Calculated properties

| formula | space group | functional | net magnetic moment μ [μ_B/atom] |
|---|---|---|---|
| Ca2YSi4 | P-4m2 | r2SCAN | 0.09 |
| PtBr4 | C2/c | r2SCAN+rVV10 | 0.00 |